[PBEsol] Hf3ZrSe7Te, freestanding sheet, in-plane εxx = εyy = +4.8%: ionization energy = 5.44 eV
[LDA] rhombohedral BiPb (#166) (remark: without LO-TO splitting): ω_max(Γ) = 78 cm^-1